Calculated properties

formula; case; method; nitrogen–molybdenum bond distance in the defect center [Å]; total spin moment m_spin [Bohr magnetons]
cubic indium(III) oxide; molybdenum–nitrogen defect pair (MoIn–NO), C1-symmetric defect with net charge +1; r2SCAN; 1.781; 1